First-principles data

[SevenNet-l3i5 (machine-learned potential)] LaPdAs in I41md: shear modulus (Hill average) = 18.32 GPa, Young's modulus (Hill average) = 51.46 GPa, elastic constant C11 = 119.4 GPa, elastic constant C12 = 67.87 GPa, elastic constant C13 = 73.48 GPa, elastic constant C33 = 144.6 GPa
[PET-OMat-S (machine-learned potential)] Hf3TiCN3 in #156: shear modulus (Hill average) = 136.5 GPa, Young's modulus (Hill average) = 343.1 GPa, elastic constant C11 = 454.9 GPa, elastic constant C12 = 147.9 GPa, elastic constant C13 = 97.40 GPa, elastic constant C33 = 523.4 GPa
[PET-MAD-S 1.6 (machine-learned potential)] Ga4AlBP6 in #156: shear modulus (Hill average) = 55.35 GPa, Young's modulus (Hill average) = 137.3 GPa, elastic constant C11 = 165.0 GPa, elastic constant C12 = 51.60 GPa, elastic constant C13 = 41.52 GPa, elastic constant C33 = 194.3 GPa
[PET-MAD-S 1.6 (machine-learned potential)] In3Ga2AsSb4 in #160: shear modulus (Hill average) = 24.44 GPa, Young's modulus (Hill average) = 62.38 GPa, elastic constant C11 = 82.73 GPa, elastic constant C12 = 29.19 GPa, elastic constant C13 = 25.40 GPa, elastic constant C33 = 92.79 GPa
[PET-OMat-S (machine-learned potential)] Ta2MnFeRu4 in I4/mmm: shear modulus (Hill average) = 97.65 GPa, Young's modulus (Hill average) = 258.0 GPa, highest zone-centre vibration of the computed cell = 247.7 cm⁻¹, Poisson's ratio (Hill average) = 0.321, longitudinal speed of sound in a polycrystal = 5.475 km/s, transverse speed of sound in a polycrystal = 2.811 km/s
[PET-OMat-S (machine-learned potential)] Mg2Cd3HgTe6 in #156: shear modulus (Hill average) = 12.51 GPa, Young's modulus (Hill average) = 33.49 GPa, elastic constant C11 = 55.51 GPa, elastic constant C12 = 26.75 GPa, elastic constant C13 = 22.33 GPa, elastic constant C33 = 57.18 GPa
[PET-OMAD-S (machine-learned potential)] CaAgIn2 in #160: shear modulus (Hill average) = 18.59 GPa, Young's modulus (Hill average) = 48.47 GPa, elastic constant C11 = 89.48 GPa, elastic constant C12 = 43.98 GPa, elastic constant C13 = 31.60 GPa, elastic constant C33 = 35.03 GPa
[MACE-MPA-0 (machine-learned potential)] K2TlInI4 in #10: shear modulus (Hill average) = 5.61 GPa, Young's modulus (Hill average) = 14.65 GPa, Poisson's ratio (Hill average) = 0.307, longitudinal speed of sound in a polycrystal = 2.213 km/s, transverse speed of sound in a polycrystal = 1.168 km/s, elastic Debye temperature = 108.7 K
[PBEsol] chalcopyrite CdSiAs2 in #122: shear modulus (Hill average) = 32.22 GPa, Young's modulus (Hill average) = 83.39 GPa, elastic constant C11 = 100.6 GPa, elastic constant C12 = 50.95 GPa, elastic constant C13 = 54.45 GPa, elastic constant C33 = 86.90 GPa
[PET-OMat-S (machine-learned potential)] Ta2W4Ru in #166: shear modulus (Hill average) = 114.7 GPa, Young's modulus (Hill average) = 300.6 GPa, elastic constant C11 = 419.5 GPa, elastic constant C12 = 191.4 GPa, elastic constant C13 = 190.8 GPa, elastic constant C33 = 394.1 GPa
[PET-OMat-S (machine-learned potential)] ScRhPtIn in #119: shear modulus (Hill average) = 62.67 GPa, Young's modulus (Hill average) = 164.5 GPa, elastic constant C11 = 204.2 GPa, elastic constant C12 = 104.4 GPa, elastic constant C13 = 125.6 GPa, elastic constant C33 = 197.5 GPa
[PBEsol] Ag2B2SSe3 in #5: shear modulus (Hill average) = 24.01 GPa, Young's modulus (Hill average) = 65.84 GPa, Poisson's ratio (Hill average) = 0.371, longitudinal speed of sound in a polycrystal = 4.447 km/s, transverse speed of sound in a polycrystal = 2.013 km/s, elastic Debye temperature = 259.1 K
[PET-MAD-S 1.6 (machine-learned potential)] LaAgN in #129: shear modulus (Hill average) = 49.22 GPa, Young's modulus (Hill average) = 124.9 GPa, elastic constant C11 = 173.3 GPa, elastic constant C12 = 85.55 GPa, elastic constant C13 = 44.37 GPa, elastic constant C33 = 133.5 GPa
[SevenNet-l3i5 (machine-learned potential)] ordered Sn0.4Si0.5Ge0.1 in #44: shear modulus (Hill average) = 25.80 GPa, Young's modulus (Hill average) = 67.60 GPa, highest zone-centre vibration of the computed cell = 426.9 cm⁻¹, energy of mixing from Sn2Si3 and Sn2Ge3 in the Imm2 structure = 2.833 meV/atom, Poisson's ratio (Hill average) = 0.310, Vickers hardness (empirical estimate) = 3.895 GPa
[SevenNet-l3i5+D3(BJ) (machine-learned potential)] CsRbLi4Sb2 in #25 (remark: doubtful: it relaxed to a cell whose proportions differ from the given one's by over 8%): shear modulus (Hill average) = 10.60 GPa, Young's modulus (Hill average) = 26.93 GPa, Poisson's ratio (Hill average) = 0.271, longitudinal speed of sound in a polycrystal = 3.099 km/s, transverse speed of sound in a polycrystal = 1.738 km/s, elastic Debye temperature = 187.5 K
[SevenNet-0 (machine-learned potential)] Pb6HfO8 in #225: shear modulus (Hill average) = 32.10 GPa, Young's modulus (Hill average) = 84.93 GPa, elastic constant C11 = 131.9 GPa, elastic constant C12 = 54.06 GPa, elastic constant C44 = 28.20 GPa, Poisson's ratio (Hill average) = 0.323